Calculated properties

r2SCAN predicts that Ta-doped Σ3 (112)[1-10] symmetric tilt grain boundary in bcc W (W substitutional site, 1.4 Å off the boundary plane, 1 solute/0.74 nm²) (remark: this method missed its lab check) has a segregation energy from a substitutional site in bulk W (negative if bound) of 0.11 eV.

r2SCAN predicts that Re at the coincidence interface of W(001) with TiN(001) (substituting on the most compressed W site, one solute atom per 0.80 nm², matched at 8:9 surface cells, rotated by 45°, TiN strained by -0.2% and -0.2%) (remark: not checked against measurements; an idealized interface, with no sites tried inside the TiN) has a segregation energy from a substitutional site in bulk W (negative if bound) of -0.45 eV.